Calculated properties

- amorphous Al2O3 bearing 7.2 OH groups per square nanometer, Mo atom (in C12H31MoN4; bonded to 4 N, and to O of the surface) of reacted Mo(NtBu)2(NMe2)2 (turned into C12H31MoN4 (with H from the slab, on O)), adsorbate coverage of 0.45 per nm²: PBEsol ΔSCF on r2SCAN+rVV10 geometries (remark: not checked against measurements; one small patch, and a learned potential made the glass; the surface is metastable, as it has a lower form; other products may be lower; less sure for a transition metal in a compound) core-level Mo 3d5/2 binding-energy shift (relative to Mo bonded to 4 N in gaseous Mo(NtBu)2(NMe2)2) 0.74 eV